Calculated properties

compound  system  functional  remark  result
an isolated pair of neutral Fe and Mo atoms  lowest electronic state found, classical scattering by the repulsive part of the potential, Fe striking Mo at rest, by laboratory energy  scalar-relativistic r²SCAN  not checked against measurements  nuclear stopping cross-section Sn(E) at E = 158 eV 260 eV Å²; nuclear stopping cross-section Sn(E) at E = 475 eV 512 eV Å²; nuclear stopping cross-section Sn(E) at E = 1582 eV 994 eV Å²; nuclear stopping cross-section Sn(E) at E = 4746 eV 1580 eV Å²
isolated neutral Ge–Nb atom pair  projectile: Ge, target: Nb at rest, energy: lab frame, scattering: classical, potential: repulsive part, state: lowest found  scalar-relativistic r²SCAN  not checked against measurements  nuclear stopping cross-section Sn(E) at E = 178 eV 383 eV Å²; nuclear stopping cross-section Sn(E) at E = 535 eV 711 eV Å²; nuclear stopping cross-section Sn(E) at E = 1782 eV 1280 eV Å²; nuclear stopping cross-section Sn(E) at E = 5345 eV 2060 eV Å²